Simulation summary

At the r2SCAN+rVV10 level, Cl4 Rb3 Tl1 (R3̄m, No. 166) shows an E_f of -2.00 eV per atom.

According to a calculation of effective masses (r2SCAN on HSE06's structure, without spin-orbit coupling), orthorhombic Ca2Si (Pnma) has a mh* along the lightest direction of 0.24 m_0, a hole effective mass in the heaviest direction of 2.08 m_0, an energy separation to the next band at the valence band maximum of 0.37 eV, a minimum energy separation to the next conduction band for states near the CBM of 0.62 eV, a minimum splitting between the top two valence bands near the VBM of 0.27 eV and an abs(Ec↑ − Ec↓) of 0.00 eV.